Computed values

- C on O's site in a stack of monoclinic HfO2(010) between TiN(001) electrodes with 7.5 more O per nm², monoclinic HfO2 region, 9.9 Å away from the last atomic plane of the electrode at interface 1, bonded to 3×Hf, 9.4×10¹³ cm⁻²: LAK (remark: one site in one model; not checked against measurements) defect formation energy (DFE) at the electrode's EF, w.r.t. C(graphite) and molecular O2 9.41 eV
- substitutional N_O in the a-Al2O3-based stack between TiN(001) electrodes, O excess 5.2 nm⁻², within the amorphous Al2O3 layer, d = 5.3 Å from the electrode's outermost plane, interface 1, 3 Al neighbours, 8.6×10¹³ cm^-2: HSE (remark: one site in one model; the defect moves or rebonds away from this site; includes a wider rearrangement of the stack; a lone defect's would differ; not checked against measurements) ΔEf at the gate-electrode Fermi level, N2 and O2 molecules as references 4.32 eV
- W on Mo's site in a stack of monoclinic HfO2(010) between Mo(110) electrodes with 5.6 more O per nm², in the interfacial atomic layer of the electrode at interface 1, 9 Mo and 2 O nearest neighbours, areal density 9.4×10¹³ cm⁻²: GGA-PBEsol (remark: one site in one model; not checked against measurements) formation energy at the electrode's Fermi level (against bcc W and bcc Mo) 0.25 eV
- Sc on Al's site in a stack of amorphous Al2O3 between Mo(110) electrodes with 6.2 more O per nm², interface 1, 2.4 Å from the electrode's outermost plane, site with 5 O neighbours, 8.9×10¹³ per cm²: GGA-PBEsol (remark: one site in one model; not checked against measurements) formation energy at the electrode's Fermi level (against hcp Sc and fcc Al) -1.33 eV
- C_O in an amorphous HfO2/amorphous SiO2 stack between TiN(001) electrodes with 1.7 excess O per nm², in the electrode's outer plane at interface 2 (with the amorphous SiO2), at a site bonded to 1 Si + 1 Ti, 8.6×10¹³ per cm²: GGA-PBEsol (remark: one site in one model; the defect moves or rebonds away from this site; includes a wider rearrangement of the stack; not checked against measurements) defect formation energy (DFE) at the electrode's EF, w.r.t. C(graphite) and molecular O2 6.11 eV
- interstitial N in a stack of amorphous Ta2O5 between TiN(001) electrodes with 5.2 extra O per nm², separation of 0.8 Å from the electrode's top atomic plane facing interface 1, areal concentration 8.6×10¹³ cm⁻²: GGA-PBEsol (remark: one site in one model; not checked against measurements) formation energy at the metal gate Fermi level, chemical potential from N2 molecules 1.77 eV